Calculations on a Mo atom (bonded to 2 O and 2 Cl) of intact adsorbed MoO2Cl2 on pristine p(2×2)-reconstructed Si(100) with buckled dimers (surface coverage 0.85 nm⁻²) with r²SCAN ΔSCF on r²SCAN+rVV10 geometries (remark: not checked against measurements; at best metastable, as a reacted form is lower; less sure, as electrons probably drifted into a level that the hole pulls down; about the mean of a spin-split line; less sure for a transition metal in a compound) yield a core-level Mo 3d5/2 binding-energy shift (relative to Mo bonded to 2 O and 2 Cl in gaseous MoO2Cl2) of -4.58 eV and a final-state (screening) part of the Mo 3d5/2 shift (relative to Mo bonded to 2 O and 2 Cl in gaseous MoO2Cl2) of -3.62 eV.